Relaxed structures from a DFT study of these cases:
- a 2-atom Mg cluster on α-cristobalite SiO2(101) with 2.4 OSiMe3 and 2.4 OH per nm²
- a single Mg adatom on α-cristobalite SiO2(101) with 2.4 OSiMe3 and 2.4 OH per nm²
- a 3-atom Mg cluster on α-cristobalite SiO2(101) with 2.4 OSiMe3 and 2.4 OH per nm²
- a 4-atom Mg cluster on α-cristobalite SiO2(101) with 2.4 OSiMe3 and 2.4 OH per nm²
- a 5-atom Mg cluster on α-cristobalite SiO2(101) with 2.4 OSiMe3 and 2.4 OH per nm²
- a 6-atom Mg cluster on α-cristobalite SiO2(101) with 2.4 OSiMe3 and 2.4 OH per nm²

They can include metastable forms and reference structures, such as a clean host or a free molecule. Learned potentials proposed many of the starting structures, and made any amorphous part.

A slab (C12H48Mg6O64Si36), relaxed in r2SCAN+rVV10 with the first 40 atoms held:
166
Lattice="12.8567 0 0 -2.0524 12.6918 0 0 0 30.6" pbc="T T F"
H 7.08 2.814 2
H 3.353 5.987 2
H -0.375 9.16 2
H 8.755 12.333 2
H 1.73 0.184 2.474
H 10.859 3.357 2.474
H 7.132 6.53 2.474
H 3.405 9.703 2.474
O 5.86 1.102 3.332
O 2.133 4.275 3.332
O 11.262 7.448 3.332
O 7.535 10.621 3.332
Si 6.589 2.542 3.355
Si 2.862 5.715 3.355
Si -0.866 8.888 3.355
Si 8.264 12.061 3.355
Si 2.254 0.294 3.843
O 9.266 0.518 3.774
Si 11.383 3.467 3.843
O 5.539 3.691 3.774
Si 7.656 6.64 3.843
O 1.812 6.864 3.774
Si 3.929 9.813 3.843
O 10.942 10.037 3.774
O 0 2.816 3.898
O 9.129 5.989 3.898
O 5.402 9.162 3.898
O 1.675 12.335 3.898
Si 5.232 0.017 4.345
O 2.383 1.84 4.29
Si 1.505 3.19 4.345
O 11.512 5.013 4.29
Si 10.634 6.363 4.345
O 7.785 8.186 4.29
Si 6.907 9.536 4.345
O 4.058 11.358 4.29
O 7.806 2.577 4.414
O 4.078 5.75 4.414
O 0.351 8.923 4.414
O 9.48 12.096 4.414
Si 9.103 1.722 4.836
Si 5.376 4.891 4.848
Si 1.648 8.069 4.839
O 10.411 2.671 4.866
O 6.681 5.845 4.866
O 2.957 9.015 4.866
Si 10.778 11.235 4.854
O -0.774 12.19 4.865
O 5.284 0.633 5.837
O 10.678 7.001 5.827
O 6.936 10.15 5.847
O 1.518 3.802 5.85
O 8.878 1.125 6.312
O 5.181 4.296 6.336
O 1.427 7.487 6.323
O 10.586 10.64 6.345
O 9.602 5.07 7.215
O 2.115 11.411 7.238
Si 4.837 0.189 7.322
O 0.48 1.89 7.303
Si 10.245 6.552 7.313
O 5.872 8.229 7.263
Si 6.506 9.714 7.342
Si 1.116 3.374 7.358
O 11.088 0.576 7.657
O 7.37 3.768 7.743
O 3.628 6.936 7.67
Si 9.592 1.164 7.755
Si 5.858 4.327 7.804
Si 2.133 7.529 7.771
O -0.112 10.099 7.792
Si -1.621 10.671 7.829
O 3.731 1.225 7.875
O 9.132 7.57 7.886
O 5.398 10.728 7.941
O 0.015 4.382 7.985
O 6.104 0.233 8.319
Si 12.544 0.883 8.295
O 9.683 2.675 8.334
O 2.408 3.435 8.324
Si 8.872 4.069 8.261
O 11.525 6.601 8.289
Si 5.097 7.229 8.274
O 7.767 9.758 8.346
Si 1.388 10.426 8.304
O 5.908 5.837 8.391
O 2.208 9.032 8.373
O -1.557 12.183 8.406
O 8.718 0.249 8.743
Si 3.632 2.515 8.844
O 4.992 3.39 8.787
O 1.274 6.598 8.759
O 10.343 9.748 8.808
Si -0.091 5.74 8.863
Si 8.999 8.852 8.869
Si 5.312 12.065 8.854
O 12.443 1.486 9.797
O 8.918 4.683 9.761
O 5.035 7.835 9.778
O 1.43 11.062 9.796
H 12.057 2.359 9.914
H 8.486 5.528 9.918
H 4.655 8.711 9.901
H 1.085 11.951 9.925
O 3.38 1.991 10.342
O -0.311 5.415 10.422
O 8.737 8.319 10.356
H 0.011 8.512 10.43
O 5.139 11.684 10.406
H 7.642 2.137 10.672
H 11.182 8.218 10.854
H 5.953 1.711 10.959
H 3.899 4.921 11.2
C -0.652 8.155 11.222
H 9.882 0.312 11.303
H 6.431 9.893 11.321
C 6.957 1.669 11.385
H 0.926 3.626 11.4
H 6.878 6.032 11.4
H 2.279 6.829 11.488
Si -0.154 6.439 11.736
H 5.248 3.945 11.783
Si 5.431 12.614 11.767
Si 3.162 2.634 11.864
Si 8.102 8.13 11.873
C 4.196 4.186 11.952
H 0.806 1.99 12.053
C 1.35 2.934 12.129
H 8.477 5.634 12.07
C 7.646 6.339 12.119
H 5.671 8.507 12.096
H -0.55 8.852 12.058
C 6.559 9.141 12.1
C 7.254 12.645 12.16
H 6.971 2.281 12.293
C 1.615 6.53 12.303
H 7.655 11.676 12.456
H 1.978 5.589 12.713
H 10.584 5.655 12.739
H 3.393 11.721 12.831
H 3.288 0.394 12.889
H 4.115 4.675 12.929
H 9.693 9.714 12.902
H 9.482 0.65 12.987
H 4.804 1.266 13.138
C 3.721 1.374 13.106
H 1.177 3.343 13.129
C 11.628 5.694 13.058
H 7.187 6.238 13.112
H 1.696 7.287 13.09
C 9.365 8.694 13.118
H 6.599 9.659 13.061
C 4.434 11.847 13.134
H 10.248 8.058 13.158
H 11.949 4.668 13.259
H 4.82 10.862 13.399
H 11.676 6.25 13.997
H 4.45 12.465 14.036
H 3.388 1.664 14.107
H 8.914 8.699 14.117
Mg 8.809 3.856 15.13
Mg 4.714 7.143 15.24
Mg 5.744 4.005 15.524
Mg 2.797 4.886 16.133
Mg 7.75 6.474 16.391
Mg 6.522 9.395 16.454

A slab (C12H48Mg6O64Si36), relaxed in r2SCAN+rVV10 with the first 40 atoms held:
166
Lattice="12.8567 0 0 -2.0524 12.6918 0 0 0 30.6" pbc="T T F"
H 7.08 2.814 2
H 3.353 5.987 2
H -0.375 9.16 2
H 8.755 12.333 2
H 1.73 0.184 2.474
H 10.859 3.357 2.474
H 7.132 6.53 2.474
H 3.405 9.703 2.474
O 5.86 1.102 3.332
O 2.133 4.275 3.332
O 11.262 7.448 3.332
O 7.535 10.621 3.332
Si 6.589 2.542 3.355
Si 2.862 5.715 3.355
Si -0.866 8.888 3.355
Si 8.264 12.061 3.355
Si 2.254 0.294 3.843
O 9.266 0.518 3.774
Si 11.383 3.467 3.843
O 5.539 3.691 3.774
Si 7.656 6.64 3.843
O 1.812 6.864 3.774
Si 3.929 9.813 3.843
O 10.942 10.037 3.774
O 0 2.816 3.898
O 9.129 5.989 3.898
O 5.402 9.162 3.898
O 1.675 12.335 3.898
Si 5.232 0.017 4.345
O 2.383 1.84 4.29
Si 1.505 3.19 4.345
O 11.512 5.013 4.29
Si 10.634 6.363 4.345
O 7.785 8.186 4.29
Si 6.907 9.536 4.345
O 4.058 11.358 4.29
O 7.806 2.577 4.414
O 4.078 5.75 4.414
O 0.351 8.923 4.414
O 9.48 12.096 4.414
Si 9.104 1.726 4.831
Si 5.376 4.892 4.846
Si 1.649 8.066 4.842
O 10.412 2.67 4.864
O 6.68 5.845 4.864
O 2.952 9.021 4.867
Si 10.778 11.237 4.852
O -0.771 12.186 4.866
O 5.267 0.631 5.838
O 1.567 3.804 5.841
O 10.695 7 5.826
O 6.895 10.136 5.859
O 8.874 1.14 6.307
O 5.172 4.288 6.326
O 1.444 7.473 6.328
O 10.576 10.652 6.345
O 9.526 5.102 7.174
Si 4.828 0.236 7.335
O 0.492 1.886 7.252
Si 1.115 3.375 7.33
Si 10.207 6.564 7.301
O 5.781 8.279 7.319
O 2.1 11.449 7.297
Si 6.46 9.744 7.374
O 11.087 0.612 7.64
Si 9.597 1.212 7.743
O 7.34 3.741 7.754
Si 5.843 4.343 7.795
O 3.591 6.909 7.792
Si 2.095 7.495 7.802
O 9.115 7.621 7.828
O -0.145 10.132 7.816
Si -1.664 10.697 7.838
O 3.715 1.267 7.875
O -0.015 4.398 7.859
O 5.395 10.798 7.991
Si 8.839 4.098 8.245
O 6.091 0.289 8.325
Si 12.542 0.92 8.272
O 9.694 2.728 8.306
O 5.942 5.865 8.332
O 11.457 6.566 8.318
Si 5.079 7.236 8.342
Si 1.363 10.412 8.276
O 2.357 3.443 8.358
O 2.163 9.023 8.368
O 7.741 9.773 8.355
O -1.578 12.207 8.412
O 8.721 0.314 8.736
O 4.947 3.447 8.787
Si -0.147 5.683 8.833
O 1.187 6.6 8.776
O 10.314 9.772 8.816
Si 3.608 2.547 8.866
Si 8.973 8.86 8.862
Si 5.311 12.148 8.884
O 8.889 4.738 9.734
O 12.455 1.558 9.756
O 1.426 10.995 9.841
H 12.103 2.446 9.869
H 8.352 5.515 9.922
O 5.111 7.79 9.853
H 1.023 11.861 10.008
O -0.358 5.179 10.341
H 4.368 8.252 10.285
O 8.742 8.276 10.33
O 3.391 2.006 10.362
H 7.661 2.382 10.408
O 5.134 11.911 10.466
H -0.104 8.123 10.599
H 11.009 7.985 10.831
H 6.019 1.975 10.903
H 10.014 0.693 10.998
H 3.345 5.056 10.993
H 6.822 10.233 11.138
C 7.061 1.977 11.225
H 6.584 6.272 11.195
C -0.884 7.808 11.303
H 0.732 3.286 11.541
H 4.902 4.373 11.476
Mg 2.275 9.983 11.51
Si 7.659 0.274 11.693
C 3.844 4.44 11.747
Si -0.563 6.032 11.767
Si 8.022 8.187 11.831
C 9.51 0.348 11.902
Si 3.13 2.723 11.857
H 5.724 9.139 11.941
H 0.958 1.609 12.034
C 7.271 6.494 12.015
C 6.746 9.526 11.964
H 7.158 2.673 12.064
H 10.052 5.046 12.054
H 8.01 5.695 12.101
C 1.307 2.631 12.197
H 1.81 6.501 12.168
H -0.807 8.458 12.178
H 7.9 12.088 12.195
H 9.733 1.069 12.694
H 3.781 4.966 12.704
C 10.95 5.122 12.668
C 1.001 6.06 12.759
H 11.298 4.103 12.866
H 6.676 6.475 12.935
H 6.877 10.075 12.898
H 9.79 9.447 13.025
H 3.712 0.69 13.138
H 5.086 1.809 13.101
H 1.332 5.095 13.136
C 4.001 1.746 13.17
H 1.087 2.897 13.233
H 10.05 7.711 13.224
C 9.288 8.485 13.16
H 3.738 12.234 13.162
C 4.821 12.345 13.255
H 5.224 11.37 13.536
H 10.691 5.573 13.627
H 0.84 6.717 13.62
Mg 3.644 8.295 13.638
H 7.06 0.342 14.084
H 8.765 8.518 14.121
H 3.707 2.128 14.151
Mg 1.474 10.273 14.433
Mg 4.971 7.02 16.118
Mg 2.106 7.785 16.428
Mg 4.095 9.877 16.362

A slab (C12H48Mg6O64Si36), relaxed in r2SCAN+rVV10 with the first 40 atoms held:
166
Lattice="12.8567 0 0 -2.0524 12.6918 0 0 0 30.6" pbc="T T F"
H 7.08 2.814 2
H 3.353 5.987 2
H -0.375 9.16 2
H 8.755 12.333 2
H 1.73 0.184 2.474
H 10.859 3.357 2.474
H 7.132 6.53 2.474
H 3.405 9.703 2.474
O 5.86 1.102 3.332
O 2.133 4.275 3.332
O 11.262 7.448 3.332
O 7.535 10.621 3.332
Si 6.589 2.542 3.355
Si 2.862 5.715 3.355
Si -0.866 8.888 3.355
Si 8.264 12.061 3.355
Si 2.254 0.294 3.843
O 9.266 0.518 3.774
Si 11.383 3.467 3.843
O 5.539 3.691 3.774
Si 7.656 6.64 3.843
O 1.812 6.864 3.774
Si 3.929 9.813 3.843
O 10.942 10.037 3.774
O 0 2.816 3.898
O 9.129 5.989 3.898
O 5.402 9.162 3.898
O 1.675 12.335 3.898
Si 5.232 0.017 4.345
O 2.383 1.84 4.29
Si 1.505 3.19 4.345
O 11.512 5.013 4.29
Si 10.634 6.363 4.345
O 7.785 8.186 4.29
Si 6.907 9.536 4.345
O 4.058 11.358 4.29
O 7.806 2.577 4.414
O 4.078 5.75 4.414
O 0.351 8.923 4.414
O 9.48 12.096 4.414
Si 9.104 1.726 4.831
Si 5.376 4.892 4.846
Si 1.649 8.066 4.843
O 10.412 2.671 4.863
O 6.68 5.845 4.863
O 2.952 9.021 4.866
Si 10.777 11.237 4.851
O -0.771 12.186 4.865
O 5.266 0.635 5.836
O 1.571 3.804 5.84
O 10.691 7 5.828
O 6.894 10.132 5.86
O 8.877 1.136 6.305
O 5.172 4.29 6.327
O 1.447 7.475 6.33
O 10.571 10.653 6.344
O 0.504 1.877 7.245
O 9.539 5.093 7.172
Si 4.833 0.224 7.33
Si 1.126 3.366 7.328
Si 10.215 6.557 7.305
O 5.8 8.265 7.329
O 2.115 11.433 7.28
Si 6.47 9.734 7.375
O 11.095 0.608 7.635
Si 9.603 1.202 7.739
O 7.347 3.744 7.745
Si 5.847 4.335 7.794
O 3.596 6.916 7.792
Si 2.098 7.495 7.805
O -0.14 10.132 7.794
Si -1.66 10.693 7.833
O 3.716 1.241 7.886
O -0.004 4.385 7.864
O 9.123 7.605 7.853
O 5.399 10.781 7.993
Si 8.846 4.09 8.24
O 6.102 0.279 8.313
Si 12.55 0.916 8.268
O 9.697 2.718 8.302
O 5.934 5.852 8.349
O 11.471 6.555 8.315
O 7.756 9.772 8.348
Si 1.364 10.411 8.266
O 2.371 3.429 8.353
Si 5.083 7.23 8.351
O 2.158 9.019 8.379
O -1.574 12.202 8.414
O 8.73 0.298 8.729
O 4.961 3.421 8.779
Si -0.137 5.672 8.835
O 1.197 6.589 8.777
O 10.328 9.762 8.813
Si 3.617 2.53 8.867
Si 8.982 8.86 8.87
Si 5.317 12.136 8.877
O 12.466 1.562 9.748
O 8.899 4.729 9.728
O 1.413 11.014 9.822
H 12.123 2.455 9.853
H 8.325 5.473 9.934
O 5.113 7.782 9.864
H 1.001 11.878 9.977
O -0.346 5.162 10.341
H 4.387 8.273 10.287
O 8.742 8.309 10.349
O 3.402 2.001 10.368
H 7.724 2.356 10.399
O 5.136 11.9 10.458
H -0.129 8.1 10.638
H 6.082 1.989 10.925
H 3.272 5.058 10.949
H 10.983 7.943 10.852
H 10.03 0.786 11.011
H 6.622 6.208 11.12
H 6.488 9.979 11.071
C 7.13 1.966 11.227
C -0.913 7.769 11.331
H 4.859 4.426 11.404
Mg 2.221 10.028 11.515
H 0.726 3.231 11.572
Si 7.699 0.249 11.681
C 3.808 4.469 11.7
C 9.555 0.266 11.845
Si -0.577 5.992 11.776
Si 7.998 8.149 11.83
Si 3.144 2.735 11.855
H 7.939 11.96 11.906
H 10.057 4.954 12.013
C 7.282 6.435 11.961
C 6.672 9.436 11.997
H 1.007 1.561 12.06
H 7.259 2.66 12.063
H 8.035 5.652 12.062
C 1.328 2.593 12.219
H 1.78 6.501 12.222
H -0.85 8.411 12.213
H 5.721 8.975 12.28
H 3.755 5.009 12.649
C 10.937 5.055 12.65
H 9.827 0.8 12.761
C 0.974 6.024 12.788
H 6.934 10.153 12.775
H 11.303 4.046 12.864
H 6.658 6.393 12.861
H 5.144 1.884 13.078
H 1.321 5.057 13.142
H 9.733 9.398 13.082
H 3.786 0.75 13.178
C 4.063 1.81 13.173
C 9.236 8.431 13.189
H 3.774 12.252 13.159
C 4.86 12.337 13.25
H 1.114 2.851 13.259
H 10.001 7.66 13.253
H 5.239 11.354 13.534
H 10.642 5.505 13.599
H 0.787 6.652 13.666
Mg 3.467 8.375 13.734
H 7.117 0.334 14.075
H 3.786 2.218 14.15
H 8.694 8.444 14.141
Mg 1.295 10.399 14.387
Mg 4.714 7.176 16.289
Mg 3.829 10.043 16.408
Mg 1.839 7.959 16.469

A slab (C12H48Mg6O64Si36), relaxed in r2SCAN+rVV10 with the first 40 atoms held:
166
Lattice="12.8567 0 0 -2.0524 12.6918 0 0 0 30.6" pbc="T T F"
H 7.08 2.814 2
H 3.353 5.987 2
H -0.375 9.16 2
H 8.755 12.333 2
H 1.73 0.184 2.474
H 10.859 3.357 2.474
H 7.132 6.53 2.474
H 3.405 9.703 2.474
O 5.86 1.102 3.332
O 2.133 4.275 3.332
O 11.262 7.448 3.332
O 7.535 10.621 3.332
Si 6.589 2.542 3.355
Si 2.862 5.715 3.355
Si -0.866 8.888 3.355
Si 8.264 12.061 3.355
Si 2.254 0.294 3.843
O 9.266 0.518 3.774
Si 11.383 3.467 3.843
O 5.539 3.691 3.774
Si 7.656 6.64 3.843
O 1.812 6.864 3.774
Si 3.929 9.813 3.843
O 10.942 10.037 3.774
O 0 2.816 3.898
O 9.129 5.989 3.898
O 5.402 9.162 3.898
O 1.675 12.335 3.898
Si 5.232 0.017 4.345
O 2.383 1.84 4.29
Si 1.505 3.19 4.345
O 11.512 5.013 4.29
Si 10.634 6.363 4.345
O 7.785 8.186 4.29
Si 6.907 9.536 4.345
O 4.058 11.358 4.29
O 7.806 2.577 4.414
O 4.078 5.75 4.414
O 0.351 8.923 4.414
O 9.48 12.096 4.414
Si 9.113 1.725 4.832
Si 5.374 4.894 4.843
O 10.409 2.682 4.865
O 6.68 5.846 4.867
Si 1.645 8.069 4.851
O 2.959 9.012 4.864
Si 10.776 11.227 4.851
O -0.776 12.184 4.866
O 1.583 3.866 5.807
O 10.675 7.013 5.827
O 6.865 10.169 5.838
O 5.26 0.589 5.868
O 8.989 1.102 6.314
O 5.173 4.284 6.323
O 10.564 10.563 6.313
O 1.401 7.538 6.352
O 0.531 1.914 7.132
O 9.514 5.139 7.183
Si 1.13 3.405 7.284
Si 10.226 6.585 7.32
O 5.801 8.274 7.31
Si 6.457 9.746 7.342
Si 4.825 0.164 7.368
O 2.145 11.376 7.357
Si 9.713 1.24 7.747
O 3.56 6.945 7.679
O 11.211 0.671 7.831
O 7.347 3.779 7.769
Si 5.841 4.339 7.79
O 0.009 4.411 7.839
Si 2.068 7.556 7.823
O -0.098 9.986 7.751
Si -1.577 10.619 7.763
O 3.706 1.198 7.93
O 9.157 7.641 7.911
O 5.399 10.79 8.003
O -1.375 12.179 8.153
Si -0.099 0.927 8.259
O 9.701 2.754 8.267
O 2.408 3.464 8.273
Si 8.853 4.121 8.253
O 11.49 6.552 8.313
Si 5.024 7.234 8.283
O 7.769 9.819 8.264
O 6.121 0.296 8.358
O 5.868 5.856 8.358
Si 1.328 10.437 8.43
O 2.174 9.031 8.502
O 8.832 0.264 8.709
Si 3.608 2.545 8.821
O 4.983 3.379 8.764
Si -0.116 5.672 8.841
O 1.212 6.598 8.79
O 10.335 9.815 8.836
Si 8.956 8.922 8.881
Si 5.358 12.163 8.851
O 0.273 1.435 9.724
O 8.934 4.72 9.752
O 4.94 7.793 9.802
O 1.141 11.218 9.812
H 8.329 5.42 10.012
H 4.3 8.49 9.977
Mg 1.881 0.157 10.294
O 3.287 2.052 10.347
O -0.294 5.151 10.346
H 3.279 5.186 10.417
O 8.588 8.437 10.364
H 6.219 2.159 10.474
H -1.039 8.005 10.495
O 5.432 11.938 10.464
Mg 7.796 12.121 10.592
H 7.976 2.132 10.699
H 6.673 6.097 10.867
H 10.35 7.1 10.859
H 10.329 1.293 10.998
H 4.893 4.709 10.97
H 5.9 9.656 11.086
Mg 10.37 10.82 11.114
C 7.014 1.943 11.187
C 3.838 4.739 11.244
C 11.3 7.435 11.271
Mg 12.117 1.016 11.426
H 0.772 3.48 11.409
Si 3.188 3.066 11.731
Mg 0.427 10.589 11.681
H 2.546 12.366 11.72
Si 7.011 0.188 11.809
Si -0.577 5.962 11.779
C 7.221 6.362 11.774
H 1.649 7.006 11.783
Si 7.764 8.148 11.792
H 8.053 5.672 11.933
H 6.949 2.664 12.004
C 6.282 9.25 12.017
H 3.74 5.414 12.098
H 11.124 8.119 12.1
H 0.389 12.569 12.121
C 1.414 3.131 12.217
H 10.39 4.503 12.306
H 3.523 11.021 12.342
C 3.383 12.106 12.369
H 1.098 2.126 12.541
H 5.479 8.682 12.498
H 6.525 6.206 12.604
C 1.008 6.566 12.553
H 6.55 10.084 12.664
H 9.293 0.337 12.949
C 11.261 4.852 12.868
H 5.185 2.262 13.029
H 1.282 3.772 13.089
H 1.588 5.816 13.088
C 8.259 0.073 13.188
C 4.116 2.388 13.181
H 11.798 3.974 13.229
H 0.758 7.365 13.257
C 8.827 8.358 13.307
H 9.378 9.301 13.361
Mg -1.137 12.159 13.409
H 3.109 12.377 13.388
H 3.685 1.437 13.497
H 9.534 7.541 13.455
H 10.904 5.4 13.744
H 6.199 11.806 13.705
H 7.927 0.826 13.914
H 3.98 3.102 14
H 8.139 8.354 14.16

A slab (C12H48Mg6O64Si36), relaxed in PBEsol with the first 40 atoms held:
166
Lattice="12.8567 0 0 -2.0524 12.6918 0 0 0 30.6" pbc="T T F"
H 7.08 2.814 2
H 3.353 5.987 2
H -0.375 9.16 2
H 8.755 12.333 2
H 1.73 0.184 2.474
H 10.859 3.357 2.474
H 7.132 6.53 2.474
H 3.405 9.703 2.474
O 5.86 1.102 3.332
O 2.133 4.275 3.332
O 11.262 7.448 3.332
O 7.535 10.621 3.332
Si 6.589 2.542 3.355
Si 2.862 5.715 3.355
Si -0.866 8.888 3.355
Si 8.264 12.061 3.355
Si 2.254 0.294 3.843
O 9.266 0.518 3.774
Si 11.383 3.467 3.843
O 5.539 3.691 3.774
Si 7.656 6.64 3.843
O 1.812 6.864 3.774
Si 3.929 9.813 3.843
O 10.942 10.037 3.774
O 0 2.816 3.898
O 9.129 5.989 3.898
O 5.402 9.162 3.898
O 1.675 12.335 3.898
Si 5.232 0.017 4.345
O 2.383 1.84 4.29
Si 1.505 3.19 4.345
O 11.512 5.013 4.29
Si 10.634 6.363 4.345
O 7.785 8.186 4.29
Si 6.907 9.536 4.345
O 4.058 11.358 4.29
O 7.806 2.577 4.414
O 4.078 5.75 4.414
O 0.351 8.923 4.414
O 9.48 12.096 4.414
Si 9.105 1.721 4.85
Si 1.65 8.069 4.848
O 10.417 2.671 4.883
Si 5.378 4.89 4.861
O 6.688 5.845 4.882
O 2.964 9.015 4.882
Si 10.78 11.234 4.866
O -0.768 12.192 4.882
O 5.3 0.629 5.85
O 10.687 6.99 5.843
O 1.51 3.794 5.866
O 6.95 10.145 5.859
O 8.869 1.13 6.336
O 1.402 7.494 6.339
O 5.175 4.299 6.359
O 10.584 10.644 6.366
O 2.147 11.39 7.245
Si 4.869 0.173 7.344
O 0.502 1.871 7.342
O 9.644 5.041 7.252
Si 10.278 6.532 7.342
O 5.913 8.201 7.277
Si 1.134 3.362 7.389
Si 6.539 9.694 7.363
O 3.639 6.938 7.618
O 11.095 0.574 7.66
O 7.38 3.781 7.749
Si 9.592 1.159 7.785
Si 5.86 4.329 7.832
Si 2.142 7.528 7.778
O -0.095 10.102 7.795
O 3.754 1.2 7.916
O 9.151 7.536 7.932
Si -1.611 10.668 7.852
O 5.417 10.697 7.975
O 0.034 4.359 8.055
Si 12.54 0.879 8.337
O 2.444 3.43 8.341
Si 8.877 4.069 8.306
O 11.563 6.599 8.323
Si 5.088 7.232 8.286
Si 1.404 10.427 8.328
O 6.133 0.212 8.358
O 9.677 2.661 8.399
O 2.222 9.025 8.411
O 7.804 9.746 8.372
O 5.891 5.834 8.451
O -1.559 12.173 8.463
O 8.746 0.225 8.791
O 5.023 3.37 8.833
O 1.319 6.582 8.791
O 10.382 9.723 8.845
Si 3.655 2.498 8.887
Si -0.057 5.735 8.922
Si 9.03 8.83 8.913
Si 5.338 12.032 8.904
O 12.41 1.477 9.846
O 8.899 4.679 9.814
O 4.953 7.86 9.782
O 1.442 11.068 9.825
H 12.017 2.362 9.932
H 8.543 5.574 9.945
H 4.588 8.76 9.851
H 1.133 11.985 9.929
O 3.39 1.968 10.387
O 8.774 8.305 10.411
O -0.267 5.444 10.499
H 0.21 8.583 10.53
O 5.166 11.622 10.456
H 7.702 2.086 10.937
H 11.362 8.29 10.948
H 5.991 1.64 11.156
C -0.463 8.209 11.319
H 9.932 0.138 11.449
H 2.462 6.731 11.376
H 0.989 3.676 11.512
C 6.995 1.563 11.601
H 4.09 4.765 11.581
H 6.425 9.811 11.635
H 7.26 5.865 11.842
Si 0.022 6.479 11.802
H 5.787 8.177 11.911
Si 5.455 12.484 11.875
H 0.724 1.991 12.019
Si 3.137 2.477 11.963
Si 8.255 8.146 11.987
H 9.014 5.734 12.148
C 1.34 2.887 12.194
H 5.319 3.629 12.199
C 1.831 6.492 12.247
H -0.352 8.892 12.177
C 6.568 8.888 12.217
C 4.264 3.934 12.281
C 7.274 12.469 12.295
C 8.112 6.323 12.371
H 6.992 2.102 12.567
H 7.643 11.476 12.592
H 2.161 5.531 12.668
H 3.025 0.137 12.772
H 9.68 10.013 12.806
H 3.406 11.494 12.875
H 2.006 7.267 13.013
H 9.498 0.465 13.143
H 4.635 0.834 13.095
C 3.558 1.052 13.08
H 10.813 5.867 13.077
C 9.476 8.978 13.124
H 1.169 3.226 13.231
C 11.9 5.805 13.238
H 10.435 8.444 13.179
C 4.447 11.646 13.199
H 4.1 4.326 13.307
H 6.423 9.127 13.287
H -0.698 4.747 13.41
H 4.868 10.66 13.449
H 7.9 6.216 13.456
H 3.25 1.286 14.114
H 9.054 9.018 14.145
H 4.436 12.25 14.122
H -0.719 6.361 14.159
Mg 9.006 3.738 15.113
Mg 4.826 6.792 15.211
Mg 5.932 3.723 15.622
Mg 2.931 4.505 16.072
Mg 7.845 6.288 16.431
Mg 6.512 9.157 16.404
